r2SCAN meta-GGA predicts that a sheet of AlSe (-0.75% uniaxial strain along a shortest lattice vector) has a direction-averaged hole mass mh (harmonic mean) of 0.730 m0, a strain energy per atom of 0.416 meV per atom and a 2D uniaxial stress σ (positive in tension) of -0.364 N/m.
DFT (PBEsol) gives In₂CH₂ [I4̄m2] a direction-averaged hole mass mh (harmonic mean) of 0.305 m0.
DFT (PBEsol) predicts that the lutetium indium tantalum oxide LuInTa₂O₈ [P2] (+1.5% equibiaxial strain in (001)) (remark: doubtful) has a direction-averaged hole mass mh (harmonic mean) of 1.625 m0.
r2SCAN meta-GGA gives the barium zirconium titanium oxide Ba₂ZrTiO₆ [P4/mmm] (remark: doubtful) a direction-averaged hole mass mh (harmonic mean) of 1.300 m0.
DFT (PBE) gives NbTaScLuO₈ [P2] a direction-averaged hole mass mh (harmonic mean) of 2.207 m0.
SCAN gives O3-CoNaO₂ (at 10 GPa) (remark: doubtful) a direction-averaged hole mass mh (harmonic mean) of 3.645 m0.
AM05 gives the potassium scandium hafnium oxide KScHf₂O₆ [Amm2] (at 5 GPa) a direction-averaged hole mass mh (harmonic mean) of 1.721 m0.
PBE+D3(BJ) gives chalcopyrite CuAlS2 [I-42d] (+4.5% uniaxial strain along [100]) a direction-averaged hole mass mh (harmonic mean) of 0.730 m0. As measured, unstrained CuAlS2 (I-42d) has a hole mass of 1.1 m_e (single crystal, heavy holes, topmost valence band V1, from exciton translation mass 1.0-1.3, exciton reflectivity analysis).
DFT (PBE) gives the cadmium zinc telluride CdZn₂Te₃ [Cm] (Cm chemical order, 44% hetero-pairs) a direction-averaged hole mass mh (harmonic mean) of 0.184 m0.
rSCAN gives alpha-AlAsO₄ (with the lattice vectors of AlPO₄) (remark: doubtful) a direction-averaged hole mass mh (harmonic mean) of 4.212 m0.
DFT (PBEsol) gives HfSi₃O₈ [Immm] (with the lattice vectors of GeSi₃O₈) a direction-averaged hole mass mh (harmonic mean) of 1.426 m0.
r2SCAN meta-GGA gives SnGe₂SiO₈ [C2/m] (+0.5% equibiaxial strain in (001)) a direction-averaged hole mass mh (harmonic mean) of 1.395 m0, a strain energy per atom of 0.531 meV per atom and a mean in-plane stress (negative in compression) of 2.159 GPa.